Calculations on neutral antisite indium on the gallium sublattice in InGaS2 (P6_3mc) (32-atom supercell) with HSEsol yield a calculated widest gap near the Fermi level of 1.908 eV and a calculated gap between filled and empty levels of 1.908 eV.

With DFT-LDA, we obtain for SrCuGe3 (Fmm2) a volume of 18.9 Å³/atom.

Calculations on the (11-20) surface of BaSrBiAt (R3m) (7.5 Å film) with sX-LDA (remark: doubtful: it includes the strain energy of another functional's geometry) yield a surface energy of 0.55 J/m2.

With r2SCAN meta-GGA, we obtain for hafnium-site ruthenium in 1T-HfTe2 (site fraction 1/9) (remark: doubtful: it includes the strain energy of another functional's geometry) a substitution energy of 3.15 eV.

Calculations on a (11-20)-oriented surface of Al2B3P4As (R3m) (5.2 Å thin film) with r²SCAN+D4 (remark: doubtful: the cells may differ in a second way, such as a distortion that only some of them made, so their differences needn't come from the stated change) yield an electron affinity of 5.13 eV.

With DFT (PBEsol), we obtain for Sb substituting for Fe in Co2FeAl (Fm-3m) (1 in 8) (remark: doubtful) a density of states within about 0.4 eV of the Fermi level of 0.487 states/eV per atom and a spin polarisation near the Fermi level of -9.94 %.

With r2SCAN meta-GGA, we obtain for NaLiAu2Br4 (P2/m) a volume of 29.1 Å³/atom.

With DFT-LDA, we obtain for a (110)-oriented surface of MnFe2CoPt2 (P4mm) (3.7 Å thin film) (remark: doubtful: it includes the strain energy of another functional's geometry) a surface energy of 3.06 J/m2.

Calculations on a (110)-oriented surface of MgNbCo2 (Fm-3m) (4.2 Å thin film) with DFT-LDA yield a density of states within about 0.2 eV of the Fermi level of 1.018 states/eV per atom and a largest spin moment on one atom of 0.000 μB.

Calculations on a (100)-oriented surface of Mg3IrCu (Cmcm) (8.9 Å thin film) with PET-OMAD-S (machine-learned potential) yield a surface energy of 1.04 J/m2.

With WC, we obtain for Ba2NiGe (R3m) a calculated band gap of 0.00 eV.

Calculations on a neutral titanium vacancy defect (site 1 of 2) in Ti4InSnC2 (P-6m2) (32-atom supercell) with r2SCAN meta-GGA yield a mean outward shift of the defect site's first shell of neighbours of 0.097 Å and a largest shift of a host atom of 0.097 Å.

Calculations on Hf5C4N (I4/m) with HSE06 hybrid DFT (remark: doubtful: it includes the strain energy of another functional's geometry) yield a formation energy of -1.27 eV/atom.

With rVV10, we obtain for BS2 (P2_1/c) a formation energy of -0.51 eV/atom.

With optB88-vdW, we obtain for Ru3NiAl4 (Pmmm) a density of states within about 0.4 eV of the Fermi level of 0.547 states/eV per atom.

With WC, we obtain for a (010)-oriented surface of Pd4Au3Sn2 (C2/m) (6.2 Å thin film) (remark: doubtful: it includes the strain energy of another functional's geometry) a surface energy of 1.35 J/m2.

With DFT (PBEsol), we obtain for Ca2PdZn4Si3 (P-4m2) (remark: doubtful: it relaxed to a cell whose proportions differ from the given one's by over 8%) a density of states within about 0.4 eV of the Fermi level of 0.315 states/eV per atom.

With HSE06 hybrid DFT, we obtain for Mg2GeSiN4 (I-4) a lattice constant a of 6.550 Å, a lattice constant b of 8.254 Å, a lattice constant c of 4.632 Å, a density of 3.852 g/cm³, a mean distance to the nearest neighbour of 1.848 Å and a mean distance from Si to its 4 nearest neighbours of 1.750 Å.

With DFT (PBEsol), we obtain for Cd4MgZn3O8 (P1) a formation energy of -1.36 eV/atom.

Calculations on Ag2Cu4As2Se3S5 (Cm) with MACE-MPA-0 (machine-learned potential) yield a bulk modulus of 54 GPa.

With rev-vdW-DF2, we obtain for Sc3PTe (P21/m) a density of states within about 0.4 eV of the Fermi level of 0.837 states/eV per atom.

With r2SCAN meta-GGA, we obtain for a (101)-oriented surface of Co5InAl4 (P4/mmm) (5.6 Å thin film) a surface energy of 2.16 J/m2.

Calculations on Pd2SeS3 (P2_1) with HISS yield a calculated widest gap near the Fermi level of 1.647 eV and a calculated gap between filled and empty levels of 1.647 eV.

With BEEF-vdW, we obtain for a (10-10)-oriented surface of Zr6ZnSb2 (P-62m) (19.8 Å thin film) a density of states within about 0.2 eV of the Fermi level of 0.889 states/eV per atom.